* aqueous-phase [Zr(C$_2$H$_3$O$_2$)(OH)$_3$(H$_2$O)$_2$], distorted octahedral, singlet, ligand bound by 1 carboxyl O; ligand, in any protonation state: acetate: ωB97M-V/SMD//B3LYP-D4 with no outer waters Wiberg bond order of the Zr–O(carboxyl) bond 0.47, minimum zirconium–hydroxide Wiberg bond index 0.85, largest Wiberg index between zirconium and any coordinated OH⁻ 0.88, lowest Zr–OH2 Wiberg bond index 0.27, largest Zr–O(water) Wiberg bond index 0.32